When Ba$_{3}$Cu$_{2}$Zn$_{2}$As$_{4}$ [P-3m1, #164] (at T = 300 K) is calculated with r2SCAN+rVV10, the upper cut-off frequency enclosing 50% of the integrated spectral thermal conductivity κ(ω) is 43 1/cm and the upper cut-off frequency enclosing 90% of the integrated spectral thermal conductivity κ(ω) is 98 1/cm.
When Ba$_{2}$Ag$_{2}$F$_{7}$ [C2/m, #12] is calculated with DFT (r2SCAN) (remark: has imaginary modes), the min. phonon freq. (imag. as negative) is -39 1/cm, the phonon cutoff frequency is 405 1/cm and the frequency of the highest longitudinal optical (LO) mode at the Γ point is 405 1/cm.